YSeF (space group P21/m), (100) surface, ending in F over Y | r²SCAN | unoccupied surface-state depth (E_c − E_ss) 0.12 eV | directionally averaged tensile surface stress -0.4 N/m
Ca₄PtO₆ (space group R3̄c), (112̄0) face, Ca₂O₂-terminated, with Ca beneath | r²SCAN | unoccupied surface-state depth (E_c − E_ss) 0.12 eV | directionally averaged tensile surface stress 0.5 N/m
Ba3Ga2ZrO8 (space group P-3m1), (10-10) surface, ending in BaGaO2 over 2 O | r²SCAN | unoccupied surface-state depth (E_c − E_ss) 0.47 eV | directionally averaged tensile surface stress 2.2 N/m
wurtzite AlP (space group P6₃mc), (112̄0) face, AlP-terminated, with AlP beneath | r²SCAN | unoccupied surface-state depth (E_c − E_ss) 0.14 eV | directionally averaged tensile surface stress 0.5 N/m